DFT (PBE) gives Al2 B2 O7 Sr1 (space group R32, #155) (remark: doubtful: it includes the strain energy of another functional's geometry) a ΔH$_{f}$ of -2.81 eV per atom.
DFT (PBE) gives Al7 As3 P4 (space group R3m, #160) (ordered R3m structure with 43% unlike-atom pairs) a ΔH$_{f}$ of -0.56 eV per atom.
PW91 predicts that Al2 Fe1 La3 O9 (space group P4/mmm, #123) (remark: doubtful: it includes the strain energy of another functional's geometry) has a ΔH$_{f}$ of -2.99 eV per atom.
DFT (PBEsol) predicts that Ta2WTiSi4 (space group Pmm2) (remark: doubtful: it includes the strain energy of another functional's geometry) has a ΔH$_{f}$ of -0.34 eV per atom.
vdW-DF-cx predicts that Al1 Ga1 In2 O6 (space group R3, #146) (remark: doubtful: it includes the strain energy of another functional's geometry) has a ΔH$_{f}$ of -2.21 eV per atom.
DFT (PBEsol) predicts that ordered Si$_{0.5}$Ge$_{0.5}$ (space group P6$_{3}$/mmc, #194) (remark: doubtful: it includes the strain energy of another functional's geometry) has a ΔH$_{f}$ of 0.28 eV per atom.
DFT (PBE) predicts that niobium monoarsenide (space group I4$_{1}$md, #109) has a ΔH$_{f}$ of -0.65 eV per atom.
LAK predicts that Hf2 O7 Pb3 (space group I4/mmm, #139) (remark: doubtful: it includes the strain energy of another functional's geometry) has a ΔH$_{f}$ of -2.62 eV per atom.
DFT (r2SCAN) gives B3 N2 P1 (space group Imm2, #44) (remark: doubtful: it includes the strain energy of another functional's geometry) a ΔH$_{f}$ of -0.59 eV per atom.
PET-MAD-S 1.6+D3(BJ) (machine-learned potential) gives LiCaAlF6 (space group P-31m) a ΔH$_{f}$ of -3.57 eV per atom.
PET-MAD-S 1.6 (machine-learned potential) gives ordered Ge$_{0.5}$Si$_{2.5}$N$_{4}$ (space group Pm, #6) a ΔH$_{f}$ of -1.11 eV per atom.
DFT (PBEsol) gives As1 Nb3 P2 (space group Cm, #8) (ordered Cm structure with 42% unlike-atom pairs) (remark: doubtful: it includes the strain energy of another functional's geometry) a ΔH$_{f}$ of -0.97 eV per atom.
r2SCAN+rVV10 gives Cr3 O12 W1 (space group Pm, #6) (remark: doubtful: it includes the strain energy of another functional's geometry) a ΔH$_{f}$ of -1.74 eV per atom.
DFT (r2SCAN) gives rutile tantalum(IV) oxide a ΔH$_{f}$ of -2.81 eV per atom.
RPBE predicts that BaCaHf2O6 (space group Pm) (remark: doubtful: it includes the strain energy of another functional's geometry) has a ΔH$_{f}$ of -3.20 eV per atom.
DFT (r2SCAN) predicts that ordered Sn$_{0.5}$Ge$_{0.5}$O$_{2}$ (space group Cmmm, #65) has a ΔH$_{f}$ of -1.83 eV per atom.